Calculated properties

With HSE06, we obtain for VMnGa2 [F-43m] (remark: doubtful: a missing or small moment may come from starting with too little spin, or none; without LO-TO splitting) a highest Γ-point phonon frequency of 257 cm-1.

Calculations on ScGaO3 [R32] with PET-MAD-S 1.6 (machine-learned potential) (remark: without LO-TO splitting) yield a highest Γ-point phonon frequency of 658 cm-1.